Computed values

At the PBEsol level, the (1 0 0) facet of KCu$_3$S$_2$ (#12) (film 19.8 angstroms in thickness) shows an average nearest-neighbor distance of 2.374 Å, a film thickness (nucleus to nucleus) of 19.30 Å and a shortest interatomic distance of 2.102 Å. According to PBEsol, the (11-20) facet of Al$_2$O$_3$ (aluminum oxide) (#148) (film 4.8 angstroms in thickness) has an average nearest-neighbor distance of 1.753 Å, a film thickness (nucleus to nucleus) of 4.105 Å and a shortest interatomic distance of 1.696 Å. At the PBEsol level, a (001)-oriented slab of Rh$_2$Al$_9$ (t ≈ 9 Å, outermost Al atoms replaced with Ru) shows an average nearest-neighbor distance of 2.414 Å, a thickness d from the bottommost to the topmost atom of 7.249 Å and a distance from a substituent to the closest unsubstituted atom of the slab of 2.346 Å. At the PBEsol level, the (100) surface of MnP (Pnma) (5.1 Å film) shows an average nearest-neighbor distance of 2.279 Å, a film thickness (nucleus to nucleus) of 4.466 Å and a shortest interatomic distance of 2.266 Å. According to PBE, the (0 0 1) facet of AgAl$_3$ (#12) (film 5.0 angstroms in thickness) has an average nearest-neighbor distance of 2.654 Å, a film thickness (nucleus to nucleus) of 2.885 Å and a shortest interatomic distance of 2.612 Å. At the PBE level, the (1 0 0) facet of YMnAs$_2$ (#129) (film 5.8 angstroms in thickness) shows an average nearest-neighbor distance of 2.619 Å, a film thickness (nucleus to nucleus) of 3.977 Å and a shortest interatomic distance of 2.374 Å. According to PBEsol, the (0 1 0) facet of TiNiS$_2$ (#44) (film 5.6 angstroms in thickness) has an average nearest-neighbor distance of 2.293 Å, a film thickness (nucleus to nucleus) of 5.328 Å and a shortest interatomic distance of 2.258 Å. According to PBEsol, the (10-10) surface of wurtzite MgO (P63mc) (11.4 Å film) has an average nearest-neighbor distance of 1.935 Å, a film thickness (nucleus to nucleus) of 9.389 Å and a shortest interatomic distance of 1.886 Å.